SrUO4 (R-3m), N substituting for O (10-fold site), 1 in 16; DFT (PBEsol); total spin moment ms of the cell 1 μ_B; maximum local spin moment 0.602 μ_B